First-principles data

PET-OMat-S (machine-learned potential) gives Co3ZrHf2 (P4/mmm, tetragonal) a Hill-averaged shear modulus GH of 53.85 GPa, a Young's modulus (Voigt–Reuss–Hill average) of 142.7 GPa, a single-crystal elastic constant C11 of 214.0 GPa, a single-crystal elastic constant C12 of 89.95 GPa, a single-crystal elastic constant C13 of 99.17 GPa and a single-crystal elastic constant C33 of 222.2 GPa. PET-OMat-S (machine-learned potential) predicts that W2InScO8 (P-3m1, trigonal) has a Hill-averaged shear modulus GH of 16.13 GPa, a Young's modulus (Voigt–Reuss–Hill average) of 41.41 GPa, a single-crystal elastic constant C11 of 85.15 GPa, a single-crystal elastic constant C12 of 39.92 GPa, a single-crystal elastic constant C13 of 15.04 GPa and a single-crystal elastic constant C33 of 29.35 GPa. PET-OMat-S (machine-learned potential) gives Ag5Pd2 (C2/c, monoclinic) a Hill-averaged shear modulus GH of 33.17 GPa, a Young's modulus (Voigt–Reuss–Hill average) of 90.07 GPa, a Poisson's ratio (Voigt–Reuss–Hill average) of 0.358, a vL (polycrystal) of 3.780 km s⁻¹, a S-wave velocity of the polycrystalline material of 1.779 km s⁻¹ and a Debye temperature ΘD from the average sound velocity of 231.7 K. PET-OMat-S (machine-learned potential) gives Hf8C2N3 (C2/m, monoclinic) a Hill-averaged shear modulus GH of 102.3 GPa, a Young's modulus (Voigt–Reuss–Hill average) of 257.3 GPa, a Poisson's ratio (Voigt–Reuss–Hill average) of 0.258, a vL (polycrystal) of 4.911 km s⁻¹, a S-wave velocity of the polycrystalline material of 2.803 km s⁻¹ and a Debye temperature ΘD from the average sound velocity of 378.9 K. PET-MAD-S 1.6 (machine-learned potential) predicts that Y2P2TeSe (P-1) has a Hill-averaged shear modulus GH of 36.41 GPa, a Young's modulus (Voigt–Reuss–Hill average) of 92.47 GPa, a Γ-point frequency of the computational cell's topmost phonon branch of 351.9 cm⁻¹, an enthalpy of mixing ΔH_mix from the P21/m end members YPSe and YPTe of 23.84 meV per atom, a Poisson's ratio (Voigt–Reuss–Hill average) of 0.270 and a vL (polycrystal) of 4.645 km s⁻¹. PET-MAD-S 1.6 (machine-learned potential) gives Sc4SbTeSe2 (P2/m, monoclinic) a Hill-averaged shear modulus GH of 38.80 GPa, a Young's modulus (Voigt–Reuss–Hill average) of 97.98 GPa, a Poisson's ratio (Voigt–Reuss–Hill average) of 0.263, a vL (polycrystal) of 4.746 km s⁻¹, a S-wave velocity of the polycrystalline material of 2.693 km s⁻¹ and a Debye temperature ΘD from the average sound velocity of 314.5 K. PET-OMAD-S (machine-learned potential) gives CdHg4SeS4 (P1) a Hill-averaged shear modulus GH of 14.41 GPa, a Young's modulus (Voigt–Reuss–Hill average) of 39.82 GPa, a Γ-point frequency of the computational cell's topmost phonon branch of 276.9 cm⁻¹, an enthalpy of mixing ΔH_mix from the I-4 end members CdHg4Se5 and CdHg4S5 of 2.461 meV per atom, a Poisson's ratio (Voigt–Reuss–Hill average) of 0.382 and a vL (polycrystal) of 3.233 km s⁻¹. PET-OMAD-S (machine-learned potential) gives Mg2Cd4Se2S3Te (Cm) a Hill-averaged shear modulus GH of 15.01 GPa, a Young's modulus (Voigt–Reuss–Hill average) of 40.99 GPa, a Γ-point frequency of the computational cell's topmost phonon branch of 348.1 cm⁻¹, an enthalpy of mixing ΔH_mix from the Cm end members Mg2Cd4Se5Te and Mg2Cd4S5Te of -2.932 meV per atom, a Poisson's ratio (Voigt–Reuss–Hill average) of 0.365 and a vL (polycrystal) of 3.937 km s⁻¹.